Calculated properties

compound, space group, functional, colour parameter L*, CIE a*, CIE 1976 b* coordinate, C* value in CIELAB color space
CGe2NV4, P-3m1, r²SCAN, 77, 1, 6, 6
CaCu3Zn2, Cmcm, r²SCAN, 88, 0.00, 5, 5
SeTe5Y6, C2/m, r2SCAN+rVV10, 62, 11, 27, 29
AlCrIrTi, F-43m, r²SCAN, 77, 2, 3, 4
Zr3RhIr2Ga3, P-62m, r²SCAN, 77, -4, -1, 4
Ge4Rh6Sm, P-6m2, r²SCAN, 77, 2, 0.00, 2
Pt2SnTb, P6_3/mmc, r²SCAN, 71, 8, 9, 12
In3Rh2Zr3, P-62m, r²SCAN, 79, 2, 4, 5
GaN3Y4, P6_3/mmc, r²SCAN, 61, 7, 3, 7
AlCu2GaNi2Ti2, P-4m2, r²SCAN, 72, -3, 0.00, 3
AlGd3O, Pm-3m, r²SCAN, 80, 2, 5, 5
Ba8PdPt2Rh, Cmmm, r²SCAN, 69, 6, 9, 11